DFT results

HfSn$_2$SSe$_5$ in P3m1 (ε = +1.5% along [1-100], all other strain components zero) was studied in r2SCAN+D3(BJ), where its conduction-band effective mass equals 0.42 m_0.
Within r2SCAN+D3(BJ), InSb$_3$S$_2$Te$_4$ in Pm (remark: doubtful) is found to have a conduction-band effective mass of 0.37 m_0.
Within DFT (r2SCAN), Cd6S5Te in R3 (+1% uniaxial strain along [1-100]) is found to have a conduction-band effective mass of 0.14 m_0.
C4H12CuN2O4 in P21/c was studied in rVV10 (remark: doubtful: two programs disagree under rVV10), where its conduction-band effective mass equals 4.76 m_0.
Within HSE06+D3, CH4 in I-43m is found to have a conduction-band effective mass of 0.65 m_0.
Within LAK, Sr2HfPtO6 in Fm-3m (at 10 GPa) (remark: doubtful) is found to have a conduction-band effective mass of 0.44 m_0.
Within DFT (LDA), CsTlZn$_2$P$_2$ in P-3m1 (remark: doubtful: the gap is so narrow that the bands may be inverted) is found to have a conduction-band effective mass of 0.24 m_0.
PbGe$_3$O$_8$ in C2/m (-0.8% uniaxial deformation along [010]) was studied in SCAN, where its conduction-band effective mass equals 0.19 m_0.
VNbO$_5$ in P4/nmm (-0.75% uniaxial deformation along [100]) was studied in optB88-vdW (remark: doubtful), where its conduction-band effective mass equals 1.50 m_0.
Within r2SCAN+rVV10, Al3Ga3S6TeSe2 in Cm (remark: doubtful) is found to have a conduction-band effective mass of 0.28 m_0.
Cd3Zn2Se3TeS in Cm was studied in DFT (r2SCAN), where its conduction-band effective mass equals 0.11 m_0.
Within r2SCAN+D4, C4H4N8 in P21/c (at 2 GPa) is found to have a conduction-band effective mass of 1.42 m_0.
K$_2$SF$_2$Cl$_4$ in I4/mmm (with the lattice vectors of K$_2$SeF$_2$Cl$_4$) was studied in DFT (r2SCAN) (remark: doubtful), where its conduction-band effective mass equals 0.88 m_0.
elpasolite Cs$_2$NaScCl$_6$ was studied in hybrid DFT (HSE06) (remark: doubtful), where its conduction-band effective mass equals 2.60 m_0.
Within r2SCAN+D3(BJ), InGaS$_3$ in Cmc2$_1$ (+0.5% uniaxial deformation along [001]) is found to have a conduction-band effective mass of 0.24 m_0.
AgGaO$_2$ in P3m1 was studied in DFT (PBEsol), where its conduction-band effective mass equals 0.22 m_0.